First-principles data

crystal  space group  functional  electronic density of states near the Fermi level (within about 0.2 eV) [states/eV per atom]  average Fermi velocity [10⁵ m/s]
VMoPtNi  Pmmm  LDA  0.885  3.336